1. CoCs2Mg2O12Sb3 (space group P-1): DFT-HSE06 computed VBM–CBM gap 3.98 eV
2. (CH4)(S8) (space group Imm2): DFT-HSE06 computed VBM–CBM gap 3.72 eV
3. V16N17 (space group P-6m2): DFT-r2SCAN computed VBM–CBM gap 0.00 eV
4. Br2ClPr (space group P2_1/m): DFT-HSE06 (remark: 4f levels left out) computed VBM–CBM gap 4.67 eV
5. PbS4Zn3 (space group I-42m): DFT-HSE06 computed VBM–CBM gap 2.16 eV
6. CaCu2GeS4 (space group I-42m): r²SCANh computed VBM–CBM gap 2.36 eV
7. Hf6N28Na6Ta15 (space group P-3): DFT-r2SCAN computed VBM–CBM gap 0.00 eV
8. N8Na8SrW2Zn (space group P1): DFT-HSE06 computed VBM–CBM gap 2.63 eV